DFT results

Ga3AlBP5 in R3m, rhombohedral / HISS+SOC / calculated minimum direct energy gap 1.983 eV
Y2SSeH2 in P-3m1, trigonal / GW (G0W0@HSE06) / calculated minimum direct energy gap 3.362 eV
intermetallic Mo2RuNi in P4/mmm, tetragonal / PBEsol / electrical resistivity at 300 K 13 μΩ-cm
Ga3Al2AsN2P2 in Cm / PET-OMAD-S (machine-learned potential) / B0 104 GPa